First-principles data

We ran r2SCAN on Fe4Ta2O9 in P-3c1 ((0001) plane strained biaxially by +1.5%) and found that its DOS near EF (about ±0.4 eV) is 0.405 states/eV per atom, its spin polarization P close to the Fermi level is -100 % and its largest local spin magnetic moment μ_spin is 3.686 Bohr magnetons.
When NbTi3O8 in C2/m ((001) plane strained biaxially by -3%) is calculated with PBE (remark: doubtful), the DOS near EF (about ±0.4 eV) is 0.326 states/eV per atom.
When Ga3Al3N4As2 in Pmm2 is calculated with PBEsol, the DOS near EF (about ±0.4 eV) is 0.144 states/eV per atom.
We ran PBE on HfMoSe5 in Pm (at p = 2.5 GPa) and found that its DOS near EF (about ±0.4 eV) is 0.417 states/eV per atom.